{"compound": "CaPdF5", "space_group": "Immm", "method": "r2SCAN", "remark": "has imaginary modes", "most negative vibrational frequency of the lattice [cm^-1]": -132, "high-frequency edge of the phonon DOS [cm^-1]": 669, "highest zone-centre LO frequency [cm^-1]": 669}
{"compound": "FeO6P2", "space_group": "C2/c, No. 15", "method": "r²SCAN+U", "remark": "has imaginary modes", "most negative vibrational frequency of the lattice [cm^-1]": -17, "high-frequency edge of the phonon DOS [cm^-1]": 1369, "highest zone-centre LO frequency [cm^-1]": 1355}
{"compound": "Ag2MgPdF6", "space_group": "C2/m", "method": "r2SCAN", "remark": "has imaginary modes", "most negative vibrational frequency of the lattice [cm^-1]": -33, "high-frequency edge of the phonon DOS [cm^-1]": 595, "highest zone-centre LO frequency [cm^-1]": 595}
{"compound": "Ba2TeO5", "space_group": "C2/c", "method": "r2SCAN", "remark": "has imaginary modes", "most negative vibrational frequency of the lattice [cm^-1]": -14, "high-frequency edge of the phonon DOS [cm^-1]": 737, "highest zone-centre LO frequency [cm^-1]": 737}
{"compound": "CaF5Mn", "space_group": "C2/c, No. 15", "method": "r²SCAN+U", "remark": "has imaginary modes", "most negative vibrational frequency of the lattice [cm^-1]": -23, "high-frequency edge of the phonon DOS [cm^-1]": 722, "highest zone-centre LO frequency [cm^-1]": 722}
{"compound": "EuNaO4V", "space_group": "Cmcm, No. 63", "method": "r2SCAN", "remark": "has imaginary modes", "most negative vibrational frequency of the lattice [cm^-1]": -26}
{"compound": "SrHfO3", "space_group": "R-3c", "method": "r2SCAN", "remark": "has imaginary modes", "most negative vibrational frequency of the lattice [cm^-1]": -32, "high-frequency edge of the phonon DOS [cm^-1]": 825}
{"compound": "FeO9Sn2Sr3", "space_group": "P-3m1, No. 164", "method": "r²SCAN+U", "remark": "has imaginary modes", "most negative vibrational frequency of the lattice [cm^-1]": -137}
{"compound": "Hg3(PO4)Cl", "space_group": "P213", "method": "r2SCAN", "remark": "has imaginary modes", "most negative vibrational frequency of the lattice [cm^-1]": -10, "high-frequency edge of the phonon DOS [cm^-1]": 1048, "highest zone-centre LO frequency [cm^-1]": 1048}
{"compound": "Bi2O7Ru2", "space_group": "Fd-3m, No. 227", "method": "r2SCAN", "remark": "has imaginary modes", "most negative vibrational frequency of the lattice [cm^-1]": -57}
{"compound": "Na2S", "space_group": "P63/mmc, No. 194", "method": "r2SCAN", "remark": "has imaginary modes", "most negative vibrational frequency of the lattice [cm^-1]": -90, "high-frequency edge of the phonon DOS [cm^-1]": 334, "highest zone-centre LO frequency [cm^-1]": 334}
{"compound": "AuLa2O4", "space_group": "I4/mmm, No. 139", "method": "r2SCAN", "remark": "has imaginary modes", "most negative vibrational frequency of the lattice [cm^-1]": -130}
{"compound": "Al6Cd4MoO16", "space_group": "I-43m, No. 217", "method": "r2SCAN", "remark": "has imaginary modes", "most negative vibrational frequency of the lattice [cm^-1]": -34, "high-frequency edge of the phonon DOS [cm^-1]": 965}
{"compound": "IrO6Sr3Zn", "space_group": "C2/c, No. 15", "method": "r2SCAN", "remark": "has imaginary modes", "most negative vibrational frequency of the lattice [cm^-1]": -61}
{"compound": "Cl8NaNb3", "space_group": "R-3m, No. 166", "method": "r2SCAN", "remark": "has imaginary modes", "most negative vibrational frequency of the lattice [cm^-1]": -38, "high-frequency edge of the phonon DOS [cm^-1]": 374, "highest zone-centre LO frequency [cm^-1]": 374}
{"compound": "La3InC", "space_group": "Pm-3m", "method": "r2SCAN", "remark": "has imaginary modes", "most negative vibrational frequency of the lattice [cm^-1]": -242, "high-frequency edge of the phonon DOS [cm^-1]": 386}